First-principles data

r²SCAN+rVV10 run on α-cristobalite SiO2(101) surface with 4.9 single silanol groups per nm², surface O atom (bonded to Si, and to Mo of the adsorbate; 0.3 Å below the adsorbate-free surface's top heavy atom) beside the adsorbed product of the step O-Mo(NMe2)3* → O-MoH(NMe2)2* + MeN=CH2 (earlier: Mo(NMe2)4 binds at O-H and loses NMe2 as HNMe2), coverage 0.61 per nm² (remark: not fully relaxed in its magnetic state; the product may have lower forms) finished: interatomic distance between bonded O and Si atoms = 1.61 Å, length of the O-Mo bond to the adsorbed species = 1.90 Å